Crystal, Space group, Theory, Bulk modulus [GPa]
tetragonal MnAl3, "I4/mmm, #139", DFT-r2SCAN, 92
A-site-ordered BaLaMn2O6, -, r2SCAN+U, 174
triclinic V4O5(AsO4)2, "P1, #1", DFT-r2SCAN, 110
tetragonal Ti2Si, "I4/mcm, #140", DFT-r2SCAN, 149
BaAg2S2, I41/amd, r2SCAN+rVV10, 42
Ca2TiGeO6, P4/mmm, DFT-r2SCAN, 201
monoclinic Y3RuSn3, "C2/m, #12", DFT-r2SCAN, 81
monoclinic Ca2IrZn2, "C2/m, #12", DFT-r2SCAN, 50
trigonal BaAl2GeSi, "P3m1, #156", DFT-r2SCAN, 59
tetragonal Mg2Rh5GaSi2, "P4/mbm, #127", DFT-r2SCAN, 173
cubic Ba2AgAs, "Fm-3m, #225", r2SCAN+rVV10, 37
rhombohedral Mg2AuN, "R-3m, #166", DFT-r2SCAN, 94
monoclinic Bi4O3(BO3)2, "P21/c, #14", DFT-r2SCAN, 75
La3Mg2Ga, Cmmm, DFT-r2SCAN, 39
CoMnAlO4, P4122, r2SCAN+U, 199
monoclinic TiPd4Al, "C2/m, #12", DFT-r2SCAN, 170
orthorhombic FeIr5, "Amm2, #38", DFT-r2SCAN, 330
Sr2Pd3CuSi4, P-4m2, DFT-r2SCAN, 99
monoclinic FeCr(PO4)2, "P21/m, #11", r2SCAN+U, 76
tetragonal Sc5RuIn4, "P4/mmm, #123", DFT-r2SCAN, 80
Ni5Sb2, C2/m, DFT-r2SCAN, 166
La8CN3, C2/m, r2SCAN+rVV10, 44
Hf2ZnGa, Amm2, DFT-r2SCAN, 129
tetragonal Ti4Co4Si7, "I4/mmm, #139", DFT-r2SCAN, 199
tetragonal Cs2HgI2F2, "I4/mmm, #139", r2SCAN+rVV10, 20
tetragonal PtCrTiO6, "P42nm, #102", DFT-r2SCAN, 248
hexagonal LaGa3, "P63/mmc, #194", DFT-r2SCAN, 69
monoclinic Mg2Zn3Ga2, "C2/m, #12", DFT-r2SCAN, 64
monoclinic C12H13BrO2, "C2, #5", r2SCAN+rVV10, 13
orthorhombic YMg2Au, "Cmcm, #63", DFT-r2SCAN, 65
orthorhombic Sr4V3O10, "Immm, #71", r2SCAN+U, 158
orthorhombic La3SbAs2, "Immm, #71", r2SCAN+rVV10, 66